Computed values

crystal & space group & case & method & ħω_min of the three N normal modes (frozen host) [meV] & ħω_2 of N in the frozen host (ω$_1$ ≤ ω$_2$ ≤ ω$_3$) [meV] & highest N vibrational frequency ħω in the rigid-lattice approximation [meV] \\
\hline
tantalum disilicide & P6$_2$22 & bound N–vacancy pair, with the vacancy on the Ta site,, N adjacent to 4 Si & r2SCAN & 53 & 64 & 71 \\